First-principles data

Q: What does HSE give for HfO$_{2}$ (polar orthorhombic, No. 29) doped with Sr and Ta on 3.12% and 6.25% of the cation sites respectively (fully relaxed Hf$_{29}$Ta$_{2}$SrO$_{64}$ supercell, one special quasi-random structure) (remark: not checked against measurements)?
A: The B$_{VRH}$ is 210 GPa and the shear modulus G (VRH) is 113 GPa.

Q: What does GGA-PBEsol give for polar orthorhombic (Pca21) HfO2 with Al on 3.12% of the cation sites, Y on 3.12% of the cation sites and compensating vacancies on 1.56% of the O sites (stress-free, one quasi-random Hf30AlYO63 cell) (remark: not checked against measurements)?
A: The B$_{VRH}$ is 204 GPa and the shear modulus G (VRH) is 102 GPa.

Task: estimate the HSE result for HfO$_{2}$ (polar orthorhombic, No. 29) doped with Ba and Ta on 3.12% and 6.25% of the cation sites respectively (fully relaxed Hf$_{29}$Ta$_{2}$BaO$_{64}$ supercell, one special quasi-random structure) (remark: not checked against measurements).
Answer: B$_{VRH}$ 203 GPa and shear modulus G (VRH) 109 GPa